Crystal, Space group, System, Theory, Result
HfSn2Ti3, "P3m1, #156", -, HLE17, N(E) within ~0.4 eV of E_F 0.952 states/eV per atom
Mg3WAu12, P4/mmm, -, GGA-PBEsol, N(E) within ~0.4 eV of E_F 0.584 states/eV per atom
CuNb16Pt, "Cmmm, #65", -, BEEF-vdW, N(E) within ~0.4 eV of E_F 1.009 states/eV per atom
S6Y5, "C2/m, #12", under +1.12% shear between [010] and [001], GGA-PBEsol, N(E) within ~0.4 eV of E_F 0.345 states/eV per atom; strain energy E_s 0.423 meV atom⁻¹; tangential stress 0.555 GPa